We ran PBEsol + Landauer transport on Ni at the Σ5 (210)[001] symmetric tilt grain boundary in fcc Al (interstitial, 2.8 solute atoms per nm²) (remark: the same calculation in r2SCAN missed its lab check on pure metals' clean boundaries; may not be converged) and found that its segregation-induced change in GB specific resistance is 0.047 fΩ m², its AR is 0.433 fΩ m², its 1 − T̄ (T̄ = mean electron transmission probability) is 39.2 % and its Landauer conductance per unit area is 0.9066 ×10¹⁵ S/m².
When CO adsorbed on the Mo(321) surface precovered with 18.9 × 10^14 O atoms/cm² (surface cell area 1.11 nm²) is calculated with r2SCAN+rVV10//rev-vdW-DF2 (remark: the same calculation in rev-vdW-DF2 missed its lab check on clean surfaces; the surface itself rearranges; the layer rearranges into a higher form than its reference, and a lower one may exist; an adsorbed state may be short-lived; the layer has a lower arrangement that the search missed; may include a further rebuilding of the surface), the surface binding energy of the adsorbate, Eb (negative if bound) is -0.99 eV and the ΔE_ads relative to the clean surface (positive = weaker adsorption) is 1.43 eV.
We ran PBEsol on a single Ru adatom at an A step (with a square microfacet), with Si in every third site of its edge, of Ru(0001) (remark: functionals disagree on its spin; the added element's arrangement is assumed) and found that its energy at the lower step edge relative to the terrace is -1.225 eV.
We ran r2SCAN on PBEsol geometries on substitutional Rh (Nb site) at the 1/2⟨111⟩ dislocation of screw character in cubic Nb (columbium) (Im-3m) (dislocation with b = 1/2⟨111⟩ lying along ⟨111⟩, defect–image distance 8.5 Å along the line) (remark: this method missed its lab check in other metals; only the best place tried, as it's hardly bound or is repelled) and found that its binding energy to the dislocation (positive = attractive) is -0.06 eV.